According to RPBE//rev-vdW-DF2, the reaction Si2H6* → SiH3SiH2* + H* on Si-terminated TaSi2(10-12) precovered with 7.9 CH3 per nm² (1.53 nm² cell) (remark: the layer has a lower arrangement that the search missed; the layer rearranges into a higher form than its reference, and a lower one may exist; the barrier may be too low, as DFT didn't follow the whole path; any barrier to entering the layer is left out) has an energy of the transition state relative to the gas-phase reactant of 1.32 eV.
According to rev-vdW-DF2, the reaction RuF5* → RuF4* + F* on Ru(0001) precovered with 11.8 Si per nm² (1.02 nm² cell) (remark: this method missed its lab check on clean surfaces' barriers; the layer has a lower arrangement that the search missed; an earlier saddle may be higher; a reactant or product has no intact minimum; further bonds break past the saddle) has an energy of the transition state relative to the gas-phase reactant of -4.58 eV.
According to RPBE//rev-vdW-DF2, the reaction Ir(MeCp)(cod)* → Ir(cyclo[C(CH2)CHCHCHCH])(cod)* + H* on Ir(211) precovered with 1.1 (MeCp) per nm² (1.82 nm² cell, cod: 1,5-cyclooctadiene) has an energy of the transition state relative to the gas-phase reactant of 0.38 eV.
At the r2SCAN+rVV10//rev-vdW-DF2 level, the decomposition of surface-bound MoOCl3 to surface-bound MoCl3 and O on Mo(110) with 14.3 coadsorbed Al atoms per nm² (1.12 nm² cell) (remark: the same calculation in rev-vdW-DF2 missed its lab check on clean surfaces' barriers; further bonds break past the saddle) shows an energy of the transition state relative to the gas-phase reactant of -3.63 eV and an energy of the transition state less that on the clean surface, both relative to the gas of 1.57 eV.
At the RPBE//rev-vdW-DF2 level, the dissociation of adsorbed SiH2I2 into adsorbed SiHI2 and H on Co/Si-terminated CoSi(100) with 8.5 preadsorbed Cl atoms per nm² (1.17 nm² cell) (remark: the layer rearranges into a higher form than its reference, and a lower one may exist) shows an energy of the transition state relative to the gas-phase reactant of 3.37 eV.
According to RPBE//rev-vdW-DF2, Co(CH2CHCH2)(CO)3* ⟶ Co(CH2CHCH)(CO)3* + H* on a 8.1 nm⁻² H-precovered, Si-terminated CoSi2(111) surface (1.49 nm² cell) (remark: the layer has a lower arrangement that the search missed; the barrier may be far too high, as the path may not begin at the reactant's lowest pose; any barrier to entering the layer is left out) has an energy of the transition state relative to the gas-phase reactant of 1.17 eV.
According to RPBE//rev-vdW-DF2, the reaction Rh(C2H4)2(acac)* → Rh(CH3C(O)CHC(CH2)O)(C2H4)2* + H* on Rh(111) precovered with 5.7 NH per nm² (1.57 nm² cell, acac: acetylacetonate) (remark: the barrier may be far too high, as the path may not begin at the reactant's lowest pose; any barrier to entering the layer is left out) has an energy of the transition state relative to the gas-phase reactant of 3.35 eV.
According to r2SCAN+rVV10//rev-vdW-DF2, the reaction NiCp(NO)* → Ni(cyclo[CCHCHCHCH])(NO)* + H* on Ni/Si-terminated NiSi(111) precovered with 2.6 Si per nm² (1.16 nm² cell) (remark: the same calculation in rev-vdW-DF2 missed its lab check on clean surfaces' barriers) has an energy of the transition state relative to the gas-phase reactant of -0.90 eV.
According to rev-vdW-DF2, the reaction SiH2I2* → SiH2I* + I* on Si-terminated tetragonal MoSi2(112) precovered with 6.5 Br per nm² (1.24 nm² cell) (remark: this method missed its lab check on clean surfaces' barriers; the layer has a lower arrangement that the search missed; the barrier may be too high, as the path starts above the reactants' lowest state; the surface itself rearranges; the layer rearranges into a higher form than its reference, and a lower one may exist) has an energy of the transition state relative to the gas-phase reactant of 1.66 eV.